{"compound": "bare Ru(0001) surface", "system": "surface Ru atom (bonded to 9 Ru, and to N and Zr of the adsorbate; 0.1 Å above the adsorbate-free surface's top heavy atom) beside intact adsorbed ZrCp(NMe2)3, 0.99 nm⁻² coverage", "method": "PBEsol ΔSCF on r2SCAN+rVV10 geometries", "remark": "its lab check passed, but had no case like this; partly dissociated, with a bond stretched by over 18%", "core-level Ru 3d5/2 binding energy (from the Fermi level, calibrated to one measured line) [eV]": 279.82, "core-level Ru 3d5/2 binding-energy shift (relative to the substrate's own line) [eV]": -0.17}